Computed values

hexagonal ScAlCO (P6_3mc, no. 186), gap: HSE06
functional: the Bethe-Salpeter equation (on r2SCAN's bands, from HSE06's gap)
excitation energy of the lowest bright exciton (using the HSE06 band gap): 3.27 eV

rhombohedral CaHgO2 (calcium mercury oxide) (R-3m, no. 166), gap: HSE06
functional: the Bethe-Salpeter equation (on r2SCAN's bands, from HSE06's gap)
excitation energy of the lowest bright exciton (using the HSE06 band gap): 3.78 eV

orthorhombic YAlS3 (yttrium aluminum sulfide) (Pnma, no. 62), gap: HSE06
functional: the Bethe-Salpeter equation (on r2SCAN's bands, from HSE06's gap)
excitation energy of the lowest bright exciton (using the HSE06 band gap): 3.29 eV